DFT results

Within rev-vdW-DF2, CH3O adsorbed on Ir(211) is found to have a shortest bond from adsorbate O to surface Ir of 2.09 Å, a C-H bond length within the adsorbate of 1.10 Å and a C-O bond length within the adsorbate of 1.44 Å.